Crystal & Symmetry & System & Method & Result \\
\hline
dhcp Co & No. 194 & (0001) face, 9.9 Å thick film & r²SCAN & density of states within about 0.2 eV of the Fermi energy 0.779 states/eV per atom; spin polarization ratio near the Fermi energy -68.81 %; largest atomic spin magnetic moment 1.899 Bohr magnetons \\
GeBi$_2$Te$_4$ & - & neutral $\mathrm{V_{Ge}}$ in a sheet, 28-atom host supercell & GGA-PBEsol & calculated largest spacing between adjacent energy levels near the Fermi level 0.370 eV; calculated HOMO-LUMO energy gap ΔE$_{HL}$ 0.000 eV \\